## Cr2Rh5, (001) surface slab, about 10 Å thick ({11-23} on the underlying hexagonal axes), with Ni for the outermost Rh
DFT-PBEsol results
mean nearest-neighbour (NN) spacing: 2.464 Å
out-of-plane distance between the outermost atoms: 8.990 Å
minimum distance d_min from a substitution site to any atom in the rest of the slab: 2.334 Å